Simulation summary

TiRu (100) [Pm-3m] grown on zirconia (001) [P42/nmc], coincidence cell 4 / r2SCAN+rVV10 / shortest distance across 1.90 Å / interface dipole -0.600 eV
molybdenum (111) [Im-3m] grown on zinc sulfide (0001)A [P63mc] [4H polytype] / r2SCAN+rVV10 / shortest distance across 2.36 Å / interface dipole -0.910 eV
dinickel boride (101) [I4/mcm] grown on calcium sulfide (100) [Fm-3m] / r2SCAN+rVV10 / shortest distance across 2.25 Å / interface dipole 1.66 eV
Nb5N6 (0001) [P63/mcm] grown on lithium peroxide (0001) [P63/mmc] / r2SCAN+rVV10 / shortest distance across 1.82 Å / interface dipole 0.439 eV
ruthenium dioxide (100) [P42/mnm] grown on lithium telluride (111) [Fm-3m], coincidence cell 3 / r2SCAN+rVV10 / shortest distance across 1.89 Å / interface dipole 1.35 eV
Fm-3m Ir(100) on Pnma MoO3(100) / r2SCAN+rVV10 / shortest distance across 1.95 Å / interface dipole -0.860 eV
titanium nitride (100) [Fm-3m] grown on barium telluride (100) [Fm-3m] / r2SCAN+rVV10 / shortest distance across 3.15 Å / interface dipole 0.0465 eV
P63/mmc Zn(0001) on P63mc GaN(10-10) / r2SCAN+rVV10 / shortest distance across 1.96 Å / interface dipole -0.120 eV
P21/m HfTe3(001) on P42/mnm GeO2(110) / r2SCAN+rVV10 / shortest distance across 3.00 Å / interface dipole -0.829 eV
YCu5 (10-10) [P6/mmm] grown on tin dioxide (101) [P42/mnm], coincidence cell 2 / r2SCAN+rVV10 / shortest distance across 2.02 Å / interface dipole -1.83 eV
ruthenium dioxide (101) [P42/mnm] grown on Te4O9 (0001) [R-3] / r2SCAN+rVV10 / shortest distance across 2.48 Å / interface dipole 0.641 eV
YPt3 (111) [Pm-3m] grown on lithium iodide (100) [Fm-3m] / r2SCAN+rVV10 / shortest distance across 2.50 Å / interface dipole 0.502 eV
dihafnium sulfide (0001) [P63/mmc] grown on magnesium oxide (100) [Fm-3m] / r2SCAN+rVV10 / shortest distance across 2.40 Å / interface dipole 2.80 eV
TbHg (100) [Pm-3m] grown on strontium oxide (100) [Fm-3m] / r2SCAN+rVV10 / shortest distance across 2.33 Å / interface dipole 2.97 eV
indium (110) [I4/mmm] grown on boron phosphide (110) [F-43m] / r2SCAN+rVV10 / shortest distance across 2.37 Å / interface dipole -1.38 eV
Y4C5 (100) [Pbam] grown on potassium hydride (110) [Fm-3m] / r2SCAN+rVV10 / shortest distance across 2.23 Å / interface dipole 2.26 eV